Calculated properties

At the r²SCAN+rVV10 level, a surface Ta atom (bonded to 10 Ta, and to 2 C and O of the adsorbate; level with the adsorbate-free surface's top heavy atom) beside the adsorbed product of the step Mo(CO)6 → Mo(CO)5* + CO* on adsorbate-free Ta(110) (coverage 0.81 × 10¹⁴ cm⁻²) (remark: the product may have lower forms) shows a smallest bonded Ta–Ta distance of 2.78 Å, a d_max(Ta–Ta) of 3.72 Å, a closest Ta–C contact distance to the adsorbate of 2.03 Å, a max. Ta-C bond length (substrate-adsorbate) of 2.20 Å and a surface–adsorbate Ta–O bond length of 2.26 Å.